ZrZn2O4 (Fd-3m, no. 227)
functional: vdW-DF3-opt2
electron effective mass m*: 0.37 mₑ

RhRbCs2F6 (R-3, no. 148)
functional: PBEsol
lowest Γ-point phonon frequency excluding acoustic modes (imaginary reported as negative): 21.67 cm^-1
mean high-frequency relative permittivity: 2.559
direction-averaged n(0): 1.600
birefringence (n_e − n_o): 0.001

Pb2Tl2S3 (C2/m, no. 12), -1% biaxial strain in the (001) plane
functional: BEEF-vdW
E(ε) − E(0): 1.193 meV per atom
average in-plane stress (tensile positive): -0.580 GPa

GaFe3Sb2 (P6/mmm, no. 191)
functional: HSE12
near-Fermi-level density of states (DOS, window half-width ≈ 0.4 eV): 0.376 states/eV per atom
maximum local spin moment: 3.191 μ_B

La4Pd3O8 (I4/mmm), +1.6% biaxial strain in the (001) plane
functional: HSE06
near-Fermi-level density of states (DOS, window half-width ≈ 0.4 eV): 0.133 states/eV per atom
E(ε) − E(0): 9.544 meV per atom
average in-plane stress (tensile positive): 6.370 GPa

SnK2Br4 (C2/m, no. 12)
functional: HSE06
lattice parameter a: 14.86 Å
lattice parameter b: 4.359 Å
unit-cell edge length c: 9.191 Å
density ρ: 3.363 g/cm^3
average nearest-neighbor distance ⟨d_NN⟩: 3.093 Å
conventional unit cell angle β: 121.1 °

BaSr3O4 (P63/mmc)
functional: PBEsol
cell volume per atom: 17.5 Å^3/atom

SnLi2GeS4 (Cm, no. 8)
functional: r²SCAN
theoretical E_g: 2.24 eV

C54 TiGe2, +2% biaxial strain in the (100) plane, other dimensions held
functional: MS-PBEl
near-Fermi-level density of states (DOS, window half-width ≈ 0.2 eV): 0.383 states/eV per atom
E(ε) − E(0): 12.23 meV per atom
average in-plane stress (tensile positive): 5.748 GPa

La2Gd2ON3 (Pm, no. 6)
functional: BEEF-vdW
near-Fermi-level density of states (DOS, window half-width ≈ 0.2 eV): 0.247 states/eV per atom
DOS spin polarization near E_F: -20.36 %
maximum local spin moment: 6.771 μ_B

MnLa2O4 (I4/mmm, no. 139)
functional: HSE12
cell volume per atom: 14.3 Å^3/atom

In2Te5 (I4/m, no. 87), -4.5% biaxial strain in the (001) plane, other dimensions held
functional: r²SCAN
remark: without LO-TO splitting
highest phonon wavenumber at q = 0 (without LO–TO splitting): 197 cm^-1

Al2Pt2VTa (P-4m2, no. 115)
functional: vdW-DF-C09
remark: without LO-TO splitting
highest phonon wavenumber at q = 0 (without LO–TO splitting): 345 cm^-1

CdGe2Sn3Se6 (C2/m, no. 12)
functional: PBEsol
near-Fermi-level density of states (DOS, window half-width ≈ 0.4 eV): 0.177 states/eV per atom
frequency of the highest optical mode at Γ in the computed cell: 155.0 cm^-1

SnSi2 (Imma, no. 74), at 2 GPa
functional: r²SCAN
lattice parameter a: 4.016 Å
lattice parameter b: 12.24 Å
unit-cell edge length c: 5.777 Å
density ρ: 4.090 g/cm^3
average nearest-neighbor distance ⟨d_NN⟩: 2.416 Å
shortest bond length from Sn to its first coordination sphere: 2.574 Å

AlCoRu (Cmcm, no. 63), -1.6% biaxial strain in the (001) plane
functional: PET-OMat-S (machine-learned potential)
cell volume per atom: 12.7 Å^3/atom

Zn2Ca3Na (P4mm, no. 99)
functional: PBEsol
remark: without LO-TO splitting
highest phonon wavenumber at q = 0 (without LO–TO splitting): 174 cm^-1

Ag2CuAu3 (C2/m, no. 12), +3% uniaxial strain along [010], other dimensions held
functional: r²SCAN
remark: without LO-TO splitting
highest phonon wavenumber at q = 0 (without LO–TO splitting): 156 cm^-1

ZnNiSi (Imma, no. 74), on the lattice of NiZnGa
functional: SOGGA
near-Fermi-level density of states (DOS, window half-width ≈ 0.2 eV): 0.543 states/eV per atom
maximum local spin moment: 0.000 μ_B

Sr2AuZn (R3m)
functional: PBEsol
remark: without LO-TO splitting
highest phonon wavenumber at q = 0 (without LO–TO splitting): 171 cm^-1

Pb6S3SeTe2 (C2/m), +3.6% shear strain between [010] and [100]
functional: PBEsol
E(ε) − E(0): 6.262 meV per atom
stress in shear: 1.952 GPa

Cu2MgGeTe4 (I-42m, no. 121), +3% biaxial strain in the (001) plane
functional: r²SCAN
cell volume per atom: 29.1 Å^3/atom

Al2Co3V (P4/mmm, no. 123), -1.2% uniaxial strain along [001]
functional: r²SCAN
remark: without LO-TO splitting
highest phonon wavenumber at q = 0 (without LO–TO splitting): 369 cm^-1

ZnNiPtTi (I-4m2, no. 119)
functional: vdW-DF-cx
remark: doubtful: the average over energy may be far from the value at the Fermi level itself, and can even change the other way
near-Fermi-level density of states (DOS, window half-width ≈ 0.2 eV): 0.587 states/eV per atom